DFT results

DFT (PBEsol) predicts that Bi on Si's site in 3C-SiC in F-43m (charge +1) (remark: from a small supercell, whose images affect the defect strongly) has a diagonal element of the isotropic on-site force-constant matrix of Bi of 26.1 eV/Å².